First-principles data

compound & functional & remark & log10 of the desorption rate constant in s⁻¹ (200 °C) & log10 of the desorption rate constant in s⁻¹ (300 °C) & log10 of the desorption rate constant in s⁻¹ (400 °C) \\
\hline
MoOI2/MoSi2(10-11) (hexagonal phase, Si termination) & detailed balance with unit sticking on r2SCAN+rVV10//rev-vdW-DF2 & the same calculation in rev-vdW-DF2 missed its lab check on binding energies & -29.8 & -21.3 & -15.3 \\
CH2CHOH adsorbed on Mo(110) & detailed balance with unit sticking on r2SCAN+rVV10//rev-vdW-DF2 & the same calculation in rev-vdW-DF2 missed its lab check on binding energies & -4.3 & -0.4 & 2.3 \\
Al(N(CH3)2)Cl2 adsorbed on Al-terminated θ-CuAl2(001) & detailed balance with unit sticking on optB88-vdW//rev-vdW-DF2 & the same calculation in rev-vdW-DF2 missed its lab check on binding energies & -6.2 & -2.0 & 0.9 \\
Ti(N(CH3)2)3Cp adsorbed on N/Ti-terminated TiN(100) & detailed balance with unit sticking on rev-vdW-DF2 & this method missed its lab check on binding energies & 10.6 & 12.1 & 13.1 \\